Calculated properties

At the r2SCAN + SOC level, mobile electrons in GaBa2GeN (P21/m, No. 11) (remark: The undoped crystal's own electrons and holes change the coefficient by 10 μV/K or more up to 10¹⁹ per cm³ at 300 K, up to 10²⁰ at 600 K and up to 10²⁰ at 900 K, and the second set's often at heavier doping and lower temperature too. Those values, of which some even have their sign reversed, hang on the gap, and on giving electrons and holes the same relaxation time. r2SCAN usually makes a gap too narrow. HSE06 gives these bands a gap of 0.37 eV) shows a peak thermoelectric power factor per relaxation time at 300 K of 8.1 ×10¹⁰ W/(m K² s), a peak thermoelectric power factor per relaxation time at 600 K of 20 ×10¹⁰ W/(m K² s) and a peak thermoelectric power factor per relaxation time at 900 K of 32 ×10¹⁰ W/(m K² s).

At the HSE06 + SOC level, mobile electrons in AlSiP3 (Pnma, No. 62) shows a peak thermoelectric power factor per relaxation time at 300 K of 4.7 ×10¹⁰ W/(m K² s), a peak thermoelectric power factor per relaxation time at 600 K of 13 ×10¹⁰ W/(m K² s) and a peak thermoelectric power factor per relaxation time at 900 K of 23 ×10¹⁰ W/(m K² s).